DFT results

With HSE06, we obtain for a single oxygen vacancy flanked by 2 N that substitute for 2 O, near the interface of amorphous SiO2 on amorphous InGaZnO4 (1.3 Å into the a-InGaZnO4 from interface 1) (remark: one site in one model) a total spin moment in charge state +6 of 0.00 Bohr magnetons. Calculations on interstitial H near Si3N4 on polar GaN faces (z = 4.9 Å into the GaN from interface 2, GaN N face (000-1) against Si3N4, coordination 1 N (q = +1) and 3 Ga (q = -1)) with HSE06 (remark: one site in one model) yield a total spin moment in charge state -1 of 0.00 Bohr magnetons, a nearest-neighbor distance of the H atom, to Ga, charge state -1 of 1.824 Å and a q_IAO(H), charge state -1 of -0.25 e. Calculations on an N dangling bond (backed by three Ga) with added F near the interface of Al2O3 on Al0.25Ga0.75N(0001) (1.2 Å into the Al0.25Ga0.75N from interface 2, the N face, (000-1), of Al0.25Ga0.75N against Al2O3) with HSE06 (remark: one site in one model) yield a total spin moment in charge state 0 of 0.00 Bohr magnetons, a nearest-neighbor distance of the F atom, to N, charge state 0 of 1.442 Å and a q_IAO(F), charge state 0 of -0.21 e. With HSE06, we obtain for an In vacancy near the interface of HfO2 on In-terminated InAs(001) (in InAs, 1.0 Å from HfO2/InAs interface 2, lower cation-terminated InAs(001) face, site coordinated by 2 As and 2 O) (remark: one site in one model; the defect moves or rebonds away from this site) a total spin moment in charge state 0 of 1 Bohr magnetons, a shortest distance between neighbouring atoms across the vacancy, O-As, charge state 0 of 1.77 Å and a maximum Hirshfeld spin moment on a single atom (In), charge state 0 of 0.28 Bohr magnetons.